First-principles data

* NiPuC2 in Amm2: r2SCAN density 10.69 g/cm³, energy above competing phases -12 meV/atom, cohesive energy 6.01 eV/atom, states at Fermi level 0.46 per eV per atom